Calculated properties

At the r2SCAN+rVV10 level, C11H12ClF3N2O2RuS [P-1] shows an average Bader volume of N of 14.9 Å3, an average Bader volume of H of 6.3 Å3, an average Bader volume of Ru of 13.7 Å3, an average Bader volume of C of 9.1 Å3, an average Bader volume of O of 17.7 Å3 and an average Bader volume of S of 5.1 Å3. At the r2SCAN meta-GGA level, beta-Li₃AsO₄ shows an average Bader volume of Li of 3.0 Å3, an average Bader volume of As of 7.6 Å3 and an average Bader volume of O of 16.5 Å3. According to r2SCAN meta-GGA, Ca2Fe2Ni15 [R-3m] has an average Bader volume of Ca of 12.2 Å3, an average Bader volume of Fe of 11.2 Å3 and an average Bader volume of Ni of 12.7 Å3. At the r2SCAN+U+rVV10 level, CsYCoCl6 [C2] shows an average Bader volume of Cs of 38.9 Å3, an average Bader volume of Y of 13.9 Å3, an average Bader volume of Co of 10.7 Å3 and an average Bader volume of Cl of 32.8 Å3. According to r2SCAN+U, RuNiSbO₆ [P3̄1c, no. 163] has an average Bader volume of Ni of 9.4 Å3, an average Bader volume of Ru of 9.8 Å3, an average Bader volume of Sb of 9.0 Å3 and an average Bader volume of O of 11.9 Å3. At the r2SCAN+rVV10 level, SnAcKSe₃ [P2₁/m, no. 11] shows an average Bader volume of K of 22.9 Å3, an average Bader volume of Ac of 26.2 Å3, an average Bader volume of Sn of 26.5 Å3 and an average Bader volume of Se of 41.9 Å3. According to r2SCAN meta-GGA, In₈Ag₂Cu₃ [Cmmm, no. 65] has an average Bader volume of Cu of 15.9 Å3, an average Bader volume of Ag of 21.7 Å3 and an average Bader volume of In of 22.9 Å3. At the r2SCAN meta-GGA level, RhKIO₆ [P312, no. 149] shows an average Bader volume of K of 20.7 Å3, an average Bader volume of Rh of 11.2 Å3, an average Bader volume of I of 9.0 Å3 and an average Bader volume of O of 15.4 Å3. According to r2SCAN meta-GGA, Ca2Ni3Ga4 [Fmmm] has an average Bader volume of Ca of 13.2 Å3, an average Bader volume of Ni of 15.4 Å3 and an average Bader volume of Ga of 19.8 Å3. According to r2SCAN meta-GGA, Co3GaN [Pm-3m] has an average Bader volume of Co of 10.4 Å3, an average Bader volume of Ga of 12.9 Å3 and an average Bader volume of N of 7.6 Å3. According to r2SCAN meta-GGA, Pd₃RhSb₂ [C2/m, no. 12] has an average Bader volume of Rh of 16.0 Å3, an average Bader volume of Pd of 17.1 Å3 and an average Bader volume of Sb of 18.6 Å3. At the r2SCAN meta-GGA level, SnPdLu [P6̄2m, no. 189] shows an average Bader volume of Lu of 15.2 Å3, an average Bader volume of Pd of 23.4 Å3 and an average Bader volume of Sn of 23.8 Å3.